Computed values

compound & space group & measured & method & remark & formation energy [eV/atom] \\
\hline
Ga$_3$Rh$_2$Ru & No. 164 & - & rev-vdW-DF2 & doubtful: it includes the strain energy of another functional's geometry & -0.52 \\
CdCu$_2$GeSSe$_3$ & No. 8 & - & PBEsol & - & -0.35 \\
Al$_8$Ni$_4$Co$_2$RuIr & No. 42 & - & PBEsol & - & -0.69 \\
Ba4SnP & P4/mmm & - & SCAN+rVV10 & doubtful: it includes the strain energy of another functional's geometry & -0.84 \\
Al$_2$Mg$_6$Ba & No. 123 & - & r²SCAN & - & -0.09 \\
Au6In2Sn & C2/m & - & PBEsol & - & -0.12 \\
PtNaKAs$_2$ & No. 63 & - & rev-vdW-DF2 & doubtful: it includes the strain energy of another functional's geometry & -0.46 \\
AlSc$_2$P$_3$ & No. 21 & - & r²SCAN & - & -0.96 \\
chromium disilicide (CrSi$_2$) & No. 70 & CrSi2 (C40, P6222): formation enthalpy = -100.4 kJ/mol (298 K) & PBEsol & - & -0.43 \\
Sr3CaFePtO8 & Amm2 & - & PBEsol & - & -2.16 \\
AlFe$_3$Si$_2$ & No. 123 & - & PBEsol & - & -0.60 \\
LiGaSe2 & I-42d & - & r²SCAN & - & -1.07 \\